Computed values

InGaZnO4 quenched into the amorphous state at 270 K ps⁻¹, In atom (neighbours O at 2.12, 2.18, 2.22, 2.36 and 2.41 Å; H at 2.16 Å; nearest metal Ga at 2.93 Å; 2.11 Å from the defect) at an O vacancy holding one H (charge 0; as H on metal; the missing O was bonded to 1 In, 1 Ga and 2 Zn; nearest metals Zn at 1.7 Å, In at 2.1 Å, Ga at 2.3 Å, Zn at 2.4 Å and In at 3.4 Å) by HSE06 on r2SCAN geometries (remark: not checked against measurements; a learned potential made the glass; it may ionize in a larger cell; this method's Ga and In couplings were 30 to 70% too small in two measured radicals; the isotropic part lacks core polarization; this form is never the stable one in HSE06) => isotropic hyperfine parameter a for In-115 2018 MHz, A_min(¹¹⁵In) (hyperfine principal value of smallest magnitude) 1960 MHz, principal hyperfine parameter A_ii of ¹¹⁵In (second largest in magnitude) 1962 MHz, ¹¹⁵In hyperfine coupling tensor principal component (largest in magnitude) 2132 MHz